Task: estimate the DFT-r2SCAN result for CoF3 (C2/c, no. 15).
Answer: mass density 4.00 g/cm3, decomposition energy ΔE_d (compound minus competing phases) -120 meV per atom and cohesive energy per atom 4.00 eV atom⁻¹
In experiments on CoF3 (R-3c), the cohesive energy is 3.77 eV per atom (heats of formation). In experiments on CoF3 (hexagonal, R-3c), the density is 3.88 g/cm³.

Task: estimate the r2SCAN+rVV10 result for Rb3Mo2I9 (R3m, no. 160).
Answer: mass density 4.80 g/cm3, decomposition energy ΔE_d (compound minus competing phases) 12 meV per atom and cohesive energy per atom 2.91 eV atom⁻¹

Q: What does DFT-r2SCAN give for Pt5TlSi (P4/mmm, no. 123)?
A: The mass density is 17.63 g/cm3, the decomposition energy ΔE_d (compound minus competing phases) is 12 meV per atom, the cohesive energy per atom is 5.40 eV atom⁻¹ and the DOS at the Fermi level is 0.43 per eV per atom.

Task: estimate the r2SCAN+U result for cubic perovskite SrFeO3 (Pm-3m, no. 221).
Answer: mass density 5.57 g/cm3, decomposition energy ΔE_d (compound minus competing phases) -23 meV per atom and DOS at the Fermi level 0.11 per eV per atom
Experimentally, it has a density of 5.488 g/cm³ (perovskite, from unit-cell volume).

Q: What does DFT-r2SCAN give for TlFeO2 (I-42d)?
A: The mass density is 7.40 g/cm3, the decomposition energy ΔE_d (compound minus competing phases) is 30 meV per atom and the cohesive energy per atom is 4.43 eV atom⁻¹.

Task: estimate the r2SCAN+rVV10 result for Ca2CrOsO6 (P2_1/c, no. 14).
Answer: mass density 6.30 g/cm3 and cohesive energy per atom 5.88 eV atom⁻¹

Task: estimate the DFT-PBE result for LiMn2F6 (P2_1/c, no. 14).
Answer: mass density 3.55 g/cm3, decomposition energy ΔE_d (compound minus competing phases) -1 meV per atom, cohesive energy per atom 4.35 eV atom⁻¹ and DOS at the Fermi level 0.15 per eV per atom

Task: estimate the DFT-r2SCAN result for Hf3BN (Cmcm).
Answer: mass density 13.00 g/cm3, decomposition energy ΔE_d (compound minus competing phases) 66 meV per atom, cohesive energy per atom 7.15 eV atom⁻¹ and DOS at the Fermi level 0.51 per eV per atom